First-principles data

Formula; Space group; Case; Method; Remark; Result
Hg3ZnSe2Te2; R3m, No. 160; -; MACE-MPA-0 (machine-learned potential); -; mean atomic volume 32.2 Å³/atom
LiH2AsOF6; Imma, No. 74; neutral Li vacancy, 44-atom cell; GGA-PBEsol; doubtful: differences from other cells or methods may come from unequal k-meshes, smearings or other settings; largest on-site spin moment 0.161 μ_B
Ga5AlSb6; Pmm2, No. 25; Zn atom occupying a Ga lattice site (site 2 of 3), 1 in 10; HSE; -; substitutional energy 0.64 eV
Hf2ZrNbN4(11-20) surface; R-3m, No. 166; 7.9 Å film; MS-B86bl; -; electron work function 3.21 eV
Ru5Rh; R32; neutral Ru vacancy (next to 2 Rh and 10 Ru), 24-atom cell; HSE12s; -; DOS within ~0.4 eV of EF 0.786 states/eV per atom
ZrO2; -; (110) thin film, about 7 Å thick; DFT-LDA; -; ionization potential (IP) 6.13 eV
Sc6TeSe; Amm2, No. 38; -; HSE; -; "aggregate shear-wave velocity VS 2.881 km s⁻¹; elastic Debye temperature θD 338.8 K"
Ca4Ir2Rh2AlGa; C2; -; r²SCAN; -; "DOS within ~0.4 eV of EF 0.434 states/eV per atom; Hill shear modulus 39.60 GPa; E_Hill 103.9 GPa; Ca2IrRhGa–Ca2IrRhAl mixing energy (Imm2 endmembers as reference) 0.062 meV/atom; Poisson's ratio (Hill) 0.311; isotropic aggregate VP 4.575 km s⁻¹"
CaV2O6; C2/m, No. 12; Nb atom occupying a vanadium lattice site, 1 in 6; GAM; doubtful: it includes the strain energy of another functional's geometry; substitutional energy -1.13 eV
SrMg2V2O8; R3m, No. 160; -; GGA-PBEsol; -; mean atomic volume 12.3 Å³/atom
CaCdV2O7; C2; -; HSE; -; "average distance d_avg from Ca to the 6 nearest atoms 2.371 Å; average distance d_avg from Cd to the 6 nearest atoms 2.321 Å"
SrPtO3; Cmcm; (110) surface, 12.2 Å film; GGA-PBEsol; -; ionization potential (IP) 4.39 eV